At the r²SCAN0 level, Sc$_3$GaN$_4$ (space group #215) shows a calculated band gap of 4.37 eV.

According to PET-OMAD-S (machine-learned potential), TaHfSiGe (space group #25) (remark: doubtful: it relaxed to a cell whose proportions differ from the given one's by over 8%; without LO-TO splitting) has a top optical phonon of 376 cm⁻¹.

At the PBEsol level, a sheet of PbIn2Te4 (on the lattice of PbBi2Te4) shows a work function of 5.40 eV.

At the PBE0 level, ScTaO4 (space group P-4m2) (on the lattice of YTaO4) shows a calculated band gap of 4.83 eV.

According to PBEsol, MgGeAs$_2$ (space group #33) has an energy of formation of -0.23 eV per atom.

According to TPSS, CoPt (space group P63/mmc) (no spin) (remark: doubtful: it includes the strain energy of another functional's geometry) has an energy relative to the ferromagnetic start of 434.8 meV per Co atom.

At the vdW-DF level, Ga$_2$InAlO$_6$ (space group #164) shows a hole mass (harmonic mean over directions) of 1.902 m_e.

According to MACE-MPA-0 (machine-learned potential), FeRu (space group P4/nmm) (+3% biaxial strain in the (001) plane) has an energy relative to the unstrained cell of 16.34 meV/atom and a mean in-plane stress, positive in tension of 6.540 GPa.

At the GLLB-SC level, GaAlP$_2$ (space group #156) shows a hole mass (harmonic mean over directions) of 0.363 m_e.

According to GW (G0W0 from PBEsol), SiGe (space group P3m1) (at 3 GPa) has a calculated smallest direct gap of 1.571 eV.

According to AM05, TaNbRu5Co (space group Pmm2) has a density of states within about 0.2 eV of the Fermi level of 1.100 states/eV per atom and a largest spin moment on one atom of 0.000 μB.

According to PET-OMat-S (machine-learned potential), PdIrMn$_3$Mo$_3$ (space group #6) has a shear modulus (Hill average) of 88.48 GPa, a Young's modulus (Hill average) of 230.2 GPa, a Poisson's ratio (Hill average) of 0.301, a longitudinal speed of sound in a polycrystal of 5.205 km/s, a transverse speed of sound in a polycrystal of 2.778 km/s and an elastic Debye temperature of 387.1 K.

At the PBE level, NdS (space group Fm-3m) (+2.4% uniaxial strain along [001], other dimensions held) shows a density of states within about 0.2 eV of the Fermi level of 1.878 states/eV per atom, a mean Fermi velocity of 1.267 10⁵ m/s, a spin polarisation near the Fermi level of 85.04 %, a largest spin moment on one atom of 3.383 μB, an energy relative to the unstrained cell of 6.872 meV/atom and a uniaxial stress, positive in tension of 3.431 GPa.

According to HSE06, hydrophilite (CaCl$_2$) has a calculated band gap of 7.11 eV. Measurements on CaCl2 (Pnnm) find a band gap of 10.5 eV (single crystal, XPS and quantum yield).

According to LDA, NbTaY$_2$O$_8$ (space group #5) (-1.5% biaxial strain in the (100) plane) (remark: doubtful) has a hole mass (harmonic mean over directions) of 1.971 m_e.

According to PBE+U, V$_3$YCa$_2$O$_8$ (space group #2) has a largest spin moment on one atom of 1.860 μB.